Simulation summary

trigonal Y6Ge3S14 (#143) by r2SCAN -> volume 21 Å³ per atom